Calculated properties

Formula & Symmetry & Case & Functional & Result & measured \\
\hline
ScOBr & Pmmn & - & r2SCAN+rVV10 & density 3.87 g cm⁻³; decomposition energy (negative if stable) -35 meV atom⁻¹; cohesive energy Ec 5.93 eV atom⁻¹ & - \\
orthorhombic TlAgSe & Pnma, #62 & - & r2SCAN+rVV10 & density 8.99 g cm⁻³; decomposition energy (negative if stable) -17 meV atom⁻¹; cohesive energy Ec 3.05 eV atom⁻¹ & density = 8.93 g/cm³ (TiNiSi type, X-ray diffraction) \\
orthorhombic ThRu₂SiC & Cmcm, #63 & - & DFT (r2SCAN) & density 9.97 g cm⁻³; decomposition energy (negative if stable) -26 meV atom⁻¹; cohesive energy Ec 6.84 eV atom⁻¹; D(EF) 0.37 per eV per atom & - \\
tetragonal Rb₂Br₃ClF₂ & P4mm, #99 & - & DFT (r2SCAN) & density 3.48 g cm⁻³; decomposition energy (negative if stable) 3 meV atom⁻¹; cohesive energy Ec 2.57 eV atom⁻¹ & - \\
orthorhombic SrLu₂Al₂O₇ & Ima2, #46 & - & DFT (r2SCAN) & density 5.92 g cm⁻³; decomposition energy (negative if stable) 98 meV atom⁻¹; cohesive energy Ec 6.58 eV atom⁻¹ & - \\
SrAsBr & P4mm & - & r2SCAN+rVV10 & density 4.89 g cm⁻³; cohesive energy Ec 3.85 eV atom⁻¹; D(EF) 0.277 per eV per atom & - \\
RhVO4 & Cc & no spin & r2SCAN+rVV10 & density 5.91 g cm⁻³; cohesive energy Ec 5.58 eV atom⁻¹ & - \\
trigonal HfSeS & P3̄m1, #164 & - & r2SCAN+D4 & density 6.61 g cm⁻³; decomposition energy (negative if stable) 7 meV atom⁻¹ & - \\
rhombohedral Na₂LiTbCl₆ & R3, #146 & - & DFT (PBEsol) & density 2.91 g cm⁻³ & - \\
rhombohedral Mg₂ZnBN₃ & R3m, #160 & - & r2SCAN+rVV10 & density 3.30 g cm⁻³; decomposition energy (negative if stable) 6 meV atom⁻¹; cohesive energy Ec 4.60 eV atom⁻¹ & - \\
monoclinic RbSbB₂O₆ & Cc, #9 & - & DFT (r2SCAN) & density 4.21 g cm⁻³; decomposition energy (negative if stable) -3 meV atom⁻¹; cohesive energy Ec 5.48 eV atom⁻¹ & - \\
monoclinic VO₂(ClO₂) & Cc, #9 & - & r2SCAN+rVV10 & density 3.12 g cm⁻³; decomposition energy (negative if stable) 173 meV atom⁻¹; cohesive energy Ec 4.28 eV atom⁻¹ & - \\